rev-vdW-DF2 run on H-terminated Si(110) (apart from the reaction site), band of the rock of SiH3 bonded to Si (mixed with the motion of the slab's own bonds; 2 modes per cell) at the reacting site after the step SiH3CH3(g) → SiH3* + CH3* (at two bonded surface atoms (bare Si and bare Si)), 1.3 nm² supercell (remark: the product may have lower forms) finished: intensity-weighted band centre (harmonic) = 511 1/cm